Y3LuNi4Sb4 (space group P-43m) by GGA-PBEsol -> average volume per atom 20.3 Å³ per atom
AgCu2Sn (space group P-6m2) by GGA-PBEsol -> average volume per atom 17.3 Å³ per atom